{"compound": "ReF₅ + HF abstraction channel of the gas-phase H + ReF₆ reaction", "method": "PBE0-D3(BJ)//ωB97X-D3(BJ)", "remark": "the same calculation in ωB97M-V missed its lab check on activation energies; strong spin-orbit coupling is left out", "ΔH‡(298 K) relative to separated reactants on the triplet surface [kJ/mol]": 11.2}
{"compound": "alpha-quartz SiO₂", "system": "vacant silicon site, spin state with total moment 0 μB for defect charge 0 and 1 μB for defect charge -1, metastable form of the defect at charge 0", "method": "HISS", "remark": "may be a broken-symmetry spin state; one charge is never the lowest (negative U)", "ΔQ in the one-dimensional configuration coordinate diagram (0/-1) [amu^½ Å]": 7.97, "largest atom displacement on changing charge state, 0/-1 [angstrom]": 0.62}
{"compound": "bare cubic TaN(100), distorted", "system": "etch step CCl4(g) → CCl3 (on 2 Ta) + Cl (on 1 Ta), where the CCl3 is held only through its Cl, with no bond from its C to the surface (CCl4 breaking its C-Cl bond), surface unit cell of 1.54 nm²", "method": "RPBE//r2SCAN+rVV10", "remark": "not checked against measurements; a far lower form of the product probably exists; its electronic state is in doubt; the ideal slab's distortion is peculiar to this cell", "energy of the product relative to the separated reactants [eV]": -1.88}
{"compound": "Mg-Ti co-doped wurtzite Al₀.₆₇Sc₀.₃₃N with 8.33% Mg and 8.33% Ti on the cation sites", "system": "fully relaxed, single Al₂₄Sc₁₆Ti₄Mg₄N₄₈ SQS, single domain", "method": "GGA-PBEsol", "remark": "the same calculation in r2SCAN+rVV10 missed its lab check; uncertain, as one strain is very soft", "d31 piezoelectric coefficient [pm/V]": -133.1, "d15 piezoelectric coefficient [pm/V]": -1.3}